DFT results

| formula | system | method | remark | average displacement of the anions with respect to the cations [Å] | path-averaged dynamical charge of the anion [e] |
|---|---|---|---|---|---|
| La/W co-substituted Pca2₁ ZrO2 (La on 12.5% of cation sites, W on 6.25% of cation sites) | zero pressure, single Zr26La4W2O64 SQS realization, uniform (no nucleation or domain walls) switching through the tetragonal phase | r2SCAN+rVV10 | the tetragonal structure is distorted | 0.448 | -1.95 |